DFT results

Task: estimate the G₀W₀@r2SCAN result for KHSO4 [P212121].
Answer: minimum direct G0W0 band gap (r2SCAN starting point) 9.48 eV and offset of the smallest direct gap above the band gap in G0W0 starting from r2SCAN 0.02 eV

Task: estimate the G₀W₀@r2SCAN result for NaPrSe₂ [#166] (remark: 4f levels left out).
Answer: minimum direct G0W0 band gap (r2SCAN starting point) 4.00 eV and offset of the smallest direct gap above the band gap in G0W0 starting from r2SCAN 0.68 eV

Task: estimate the G₀W₀@r2SCAN result for InI [#63] (start: r²SCAN).
Answer: minimum direct G0W0 band gap (r2SCAN starting point) 2.02 eV and offset of the smallest direct gap above the band gap in G0W0 starting from r2SCAN 0.14 eV

Task: estimate the G₀W₀@r2SCAN result for InIr₃S₆ [#7] (start: r²SCAN).
Answer: minimum direct G0W0 band gap (r2SCAN starting point) 1.58 eV and offset of the smallest direct gap above the band gap in G0W0 starting from r2SCAN 0.06 eV